{"formula": "AlB2-type ScB2", "sg": "P6/mmm", "case": "Ga substituting for Sc, 12.5% Ga", "xc": "HSE06 hybrid DFT", "DOS within ~0.4 eV of E_F [states/eV per atom]": 0.227}
{"formula": "V12Mo2SiGe", "sg": "Fm-3", "xc": "DFT-LDA", "theoretical band gap [eV]": 0.00}
{"formula": "SiO2", "sg": "P21/c", "experiment": "SiO2 (alpha quartz, P3121): formation enthalpy -910.94 kJ/mol, or -3.1471 eV/atom", "xc": "r2SCAN meta-GGA", "ΔH_f [eV/atom]": -3.01}
{"formula": "Cd2HgS3", "sg": "Cmc21", "case": "(100) surface, 6.2 Å film", "xc": "r2SCAN meta-GGA", "surface energy [J/m²]": 0.44}
{"formula": "TaCoTe2", "sg": "P21/c", "case": "P_Te center (5-fold site), site fraction 1/16", "xc": "r2SCAN+rVV10", "DOS within ~0.4 eV of E_F [states/eV per atom]": 0.686}
{"formula": "ordered Hf0.75Ti0.25Se2", "case": "free-standing 2D crystal", "xc": "HSE06 hybrid DFT", "theoretical largest E_g near the Fermi energy [eV]": 0.900, "theoretical HOMO-LUMO gap [eV]": 0.900}
{"formula": "SrZrSb2O8", "sg": "Cmmm", "xc": "HSE06 hybrid DFT", "remark": "doubtful: two programs disagree under PBEsol", "ΔH_f [eV/atom]": -2.14}
{"formula": "Sn6InGe23C6", "sg": "Cm", "xc": "r2SCAN+rVV10", "DOS within ~0.4 eV of E_F [states/eV per atom]": 0.112}
{"formula": "TiV2NbO8", "sg": "Pm", "xc": "HISS", "maximum local spin moment [Bohr magnetons]": 1.442}
{"formula": "CoPtZn2(110) surface", "sg": "Fm-3m", "case": "4.2-Å-thick slab", "xc": "HSE03", "DOS within ~0.2 eV of E_F [states/eV per atom]": 0.316, "spin polarisation in the vicinity of the Fermi level [%]": 3.31, "maximum local spin moment [Bohr magnetons]": 1.998}
{"formula": "Mg8MnNi15", "sg": "R-3m", "xc": "r2SCAN meta-GGA", "remark": "doubtful", "spin polarisation in the vicinity of the Fermi level [%]": -3.43}
{"formula": "MgTiAuAg", "sg": "F-43m", "xc": "MACE-MPA-0 (machine-learned potential)", "ΔH_f [eV/atom]": -0.28}
{"formula": "MgLaCuZn", "sg": "F-43m", "case": "Au_Mg center, site fraction 1/8", "xc": "r2SCAN+SOC", "DOS within ~0.4 eV of E_F [states/eV per atom]": 0.530}
{"formula": "Sr2CaZn3Sn4", "sg": "C222", "case": "Ba substituting for Sr, 1 in 6", "xc": "DFT (PBEsol)", "ΔE_sub [eV]": -0.25}
{"formula": "Ca5TaN4F2", "sg": "Amm2", "case": "neutral Ca vacancy (4-fold site), 36-atom cell", "xc": "DFT (PBEsol)", "remark": "doubtful: a missing or small moment may come from starting with too little spin, or none", "DOS within ~0.4 eV of E_F [states/eV per atom]": 0.092}
{"formula": "Sc2Ni5Cu5", "sg": "Pmmm", "case": "neutral Va_Ni center (next to 5 Cu and 3 Ni), 24-atom supercell, referenced to the pure elements", "xc": "r2SCAN meta-GGA", "formation energy [eV]": 1.33}
{"formula": "Pd3Te2(100) surface", "sg": "Cmcm", "case": "7.8-Å-thick slab", "xc": "BEEF-vdW", "work function φ [eV]": 4.91}
{"formula": "Co2Pt2NiAl(110) surface", "sg": "P4mm", "case": "3.8-Å-thick slab", "xc": "DFT (PBEsol)", "surface energy [J/m²]": 2.28}
{"formula": "ScIrCoIn(110) surface", "sg": "F-43m", "case": "6.7-Å-thick slab", "xc": "r2SCAN+rVV10", "DOS within ~0.2 eV of E_F [states/eV per atom]": 0.713}
{"formula": "Ti6CSb2", "sg": "Fm-3m", "case": "(101) surface, 4.8 Å film", "xc": "HISS", "remark": "doubtful", "theoretical direct gap E_g,dir [eV]": 0.457}
{"formula": "Cu3Au-type PtNi3", "case": "Au_Pt center, site fraction 1/8", "xc": "DFT (PBEsol)", "DOS within ~0.4 eV of E_F [states/eV per atom]": 1.502, "spin polarisation in the vicinity of the Fermi level [%]": -50.52, "total spin moment per cell [Bohr magnetons]": 17.72, "maximum local spin moment [Bohr magnetons]": 0.656}
{"formula": "LiCrGe2O6", "sg": "C2/c", "xc": "r2SCAN meta-GGA", "ΔH_f [eV/atom]": -2.05}
{"formula": "SrY4Se5", "sg": "C2/m", "xc": "PET-OMat-S (machine-learned potential)", "remark": "without LO-TO splitting", "highest optical phonon frequency at Γ [cm⁻¹]": 224}
{"formula": "TlHSnF6", "sg": "P1", "case": "Sb_Sn center, site fraction 1/4", "xc": "WC", "total spin moment per cell [Bohr magnetons]": 1, "maximum local spin moment [Bohr magnetons]": 0.347}